We ran r2SCAN on HSE06 geometries on a vacancy–W defect pair (V$_{O}$–W$_{Hf}$) in ZrHfO$_4$ [Pc, #7] (polar orthorhombic phase, Hf and Zr in alternate (001) planes, charge +1, spin 1/2, on the O site with 2 Hf and 2 Zr at a mean 2.19 Å, about C1 symmetry, nucleus: Zr with 6 O at 2.06 to 2.23 Å, 3.41 Å from the atom with the most spin) (remark: hardly checked against measurements for such a metal; the isotropic part is numerically unsure by about 3 MHz; the isotropic part lacks core polarization; in a test radical the isotropic part was over 25% off the all-electron value) and found that its isotropic component of the ⁹¹Zr hyperfine tensor is 12.0 MHz.

We ran HSE06 on a Nb–La defect pair (Nb$_{Zr}$–La$_{Zr}$) in baddeleyite (ZrO$_2$) (charge +1, spin 1/2, about C1 symmetry, nucleus: Zr with 7 O at 2.03 to 2.26 Å, 2.26 Å from the atom with the most spin) (remark: a lower, rearranged state exists; the isotropic part is numerically unsure by about 3 MHz; the isotropic part lacks core polarization) and found that its isotropic component of the ⁹¹Zr hyperfine tensor is 4.75 MHz.